Calculations on Mg8PdAu2 [C2/m] with r2SCAN yield a Re(ε) at 633 nm of -17 and an absorptive part ε2 of the complex permittivity for 633 nm light of 18.